Computed values

RPBE//rev-vdW-DF2 gives the surface reaction CH3CH2OH_ads → CH2CH2OH_ads + H_ads on single-crystal Ru(0001) (remark: not checked against measurements) a reaction energy at infinite separation of the adsorbed species of 0.13 eV. RPBE//rev-vdW-DF2 predicts that CH3CCHC(CH)O* + O* -> CH3CCHC(C)O* + OH* on Mo (321) (remark: not checked against measurements) has a reaction energy at infinite separation of the adsorbed species of -0.15 eV.